DFT results

Crystal & Symmetry & System & Theory & Remark & Ca self-force constant along the softest principal axis [eV/Å²] & Intermediate principal on-site spring constant k_mid of calcium [eV/Å²] & on-site force constant of Ca along the stiffest direction [eV/Å²] \\
\hline
cubic C & Fd-3m & Ca_C center, defect charge -1, spin magnetic moment 1 μB & DFT-HSE06 & from a small supercell, whose images affect the defect strongly & 17.1 & 29.3 & 49.8 \\
4H-SiC & - & Ca_Si center, -2 charged defect on a quasi-cubic Si site of the 4H lattice & DFT-PBEsol & from a small supercell, whose images affect the defect strongly & 14.2 & 16.6 & 16.6 \\